Computed values

## the gas-phase reaction Mo(MeCp)(CO)(NO) + Si(OH)(OSiH3)3 → MoH(OSi(OSiH3)3)(MeCp)(CO)(NO), second reactant: a molecular model of a lone silanol; surface modeled: silica
ωB97X-D3(BJ) results
remark: the path may end in a higher isomer of the product
partial charge on the product's molybdenum atom (Hirshfeld scheme): 0.52 e